Ir3Co (space group #221)
functional: DFT-PBEsol
electronic density of states near the Fermi level (within about 0.4 eV): 1.381 states/eV per atom

Pt5ScP (space group #123)
functional: LAK
electronic density of states near the Fermi level (within about 0.4 eV): 0.214 states/eV per atom

Sn6Au3Pd (space group #14), (001) slab, 4.8 Å thin film
functional: DFT-PBEsol
E_vac − EF: 4.44 eV

W2NbTiN4 (space group #38), O_N defect (next to 2 Nb, 1 Ti and 3 W), 1-in-12 replacement
functional: r2SCAN+rVV10
substitution energy: -0.03 eV

CdPd5P (space group #123), S_P defect, 1-in-4 replacement
functional: DFT-r2SCAN
electronic density of states near the Fermi level (within about 0.4 eV): 0.334 states/eV per atom

RuTa2 (space group #123), (101) slab, 12.1 Å thin film
functional: DFT-HSE06
remark: doubtful: it includes the strain energy of another functional's geometry
surface energy σ: 3.06 J/m²

InAl4As2Sb3 (space group R3m), S substituting for As (site 1 of 2), 12.5% S
functional: r2SCAN+rVV10
remark: doubtful: the moment doesn't fit the electron count, so bands are partly filled on this k-mesh
net spin magnetic moment per cell: 0.557 Bohr magnetons
largest local spin magnetic moment μ_spin: 0.060 Bohr magnetons

ordered HfNbS3.5Te0.5 (space group #8), As_S defect (site 2 of 7), 1-in-14 replacement
functional: vdW-DF2
electronic density of states near the Fermi level (within about 0.4 eV): 0.452 states/eV per atom